We ran OFR2 on MnFe4PdNi2 (Pmmm) and found that its average DOS within approximately ±0.2 eV of the Fermi level is 0.614 states/eV per atom, its spin polarization near the Fermi level is -48.39 % and its maximum site-projected spin moment is 3.435 μB. When CuNiCo (P3m1) (at 12 GPa) is calculated with LDA, the orbital contribution to the magnetic moment of the most magnetic element is 0.062 μB. We ran PBEsol+D3 on C₁₈H₁₂N₄ (P-1) (at 1.5 GPa) (remark: doubtful) and found that its m_h* (harmonic average over directions) is 0.585 m_e. When BaAgAsS4 (I-4) is calculated with MVS (remark: doubtful), the m_h* (harmonic average over directions) is 3.543 m_e.